Computed values

orthorhombic ordered Cd0.4Zn0.6O in #44, Cu_{Zn} (site 1 of 2), substituted fraction x = 1/9 by N12 -> net spin moment of the cell 1.002 μB, largest spin moment on one atom 0.522 μB
monoclinic CaGe2Rh in #12, neutral Va_{Rh}, cell size N_atoms = 32 by HISS -> density of states within about 0.4 eV of the Fermi level 0.347 states/eV per atom